Simulation summary

When monoclinic ordered Hf0.5Zr0.5O2 [C2/m] is calculated with DFT (r2SCAN) (remark: doubtful: it includes the strain energy of another functional's geometry), the formation energy is -3.7 eV/atom.
When rhombohedral GdYP2 [R-3m] is calculated with PET-OMat-S (machine-learned potential), the formation energy is -1.6 eV/atom.
When Ta2TiMoO8 [Imm2] is calculated with PET-OMat-S (machine-learned potential), the bulk modulus is 197 GPa.
When monoclinic TaMoAs2I2 [Cm] (uniaxial strain ∥ [010]: -1%) is calculated with PBE+D3(BJ), the energy relative to the unstrained cell is 1.042 meV/atom and the uniaxial stress, positive in tension is -1.414 GPa.
We ran PET-OMAD-S+D3(BJ) (machine-learned potential) on rhombohedral AsSbSe3 [R3m] (remark: without LO-TO splitting) and found that its highest zone-center phonon is 227 cm-1.
Measurements on TaC (Fm-3m) find a formation enthalpy of -144.63 kJ/mol (298 K). We ran DFT (r2SCAN) on rock salt TaC and found that its formation energy is -0.7 eV/atom.
We ran DFT-PBE on CdZn3STe3 [Pm] and found that its electron effective mass is 0.09 m_e.
We ran MACE-MPA-0+D3(BJ) (machine-learned potential) on monoclinic ordered Ge0.25Si0.75O2 [C2] and found that its formation energy is -2.7 eV/atom.
When monoclinic SnGe3S2Se2 [Pm] is calculated with DFT (r2SCAN) (remark: doubtful), the electron effective mass is 0.27 m_e.
When tetragonal ordered Mg0.75Zn0.25S [P4/mmm] (pressure: 6 GPa) is calculated with DFT-PBEsol, the enthalpy relative to the R-3m structure is -0.80 meV/atom.
When beta-Si3N4 (uniaxial strain ∥ [0001]: -1%) is calculated with DFT-PBEsol, the hole mass (harmonic mean over directions) is 1.038 m_e, the energy relative to the unstrained cell is 1.783 meV/atom and the uniaxial stress, positive in tension is -4.961 GPa.
When cubic CuAg [Pm-3m] is calculated with PET-OMat-S (machine-learned potential), the elastic constant C11 is 109.7 GPa, the elastic constant C12 is 112.5 GPa and the elastic constant C44 is 63.17 GPa.